Computed values

1. distorted bare cubic TaN(100) surface, HfCl4 adsorbed on a full inhibitor layer of (dimethylamino)trimethylsilane (bound by SiMe3(NMe2) → SiC5H14N* + ½ H2; 1.9 per nm²), less one molecule per cell,, 1.54 nm² cell: r²SCAN+rVV10 (remark: its electronic state is in doubt; the ideal slab's distortion is peculiar to this cell) d(Cl_ads–Ta_surf), shortest 2.64 angstrom, d(Hf_ads–N_surf), shortest 1.99 angstrom, Hf height of the precursor above the pristine layer's top heavy atom -2.2 angstrom, adsorbate net charge from Bader analysis -0.42 e